{"compound": "gaseous GeCl3(NH2)", "system": "name: aminotrichlorogermane", "method": "ωB97M-V//ωB97X-D3(BJ)", "N 2p share of the orbital emptied by vertical ionization [%]": 80, "Cl 3p share of the orbital emptied by vertical ionization [%]": 16, "root-mean-square radius of the orbital emptied by vertical ionization [Å]": 1.6}